Simulation summary

## Sr2Cu(AsO4)2 in C2/m
r2SCAN+U results
net magnetization: 0.0 Bohr magnetons per atom

## K<sub>4</sub>Nb<sub>3</sub>O<sub>10</sub> in I4/mmm, no. 139
r²SCAN results
remark: the magnetic order is undecided
net magnetization: 0.1 Bohr magnetons per atom

## CsCuZrSe<sub>3</sub> in Cmcm, no. 63
an optimally tuned hybrid (PBE-based, with a spin-orbit correction) results
excess of the minimum direct energy gap over E<sub>g</sub> as predicted by the optimally tuned hybrid: 0.00 eV

## LaZnPO in P4/nmm, no. 129
r²SCAN results
maximum directional lattice thermal conductivity at room temperature from the Boltzmann transport equation with r2SCAN: 10.03 W/m·K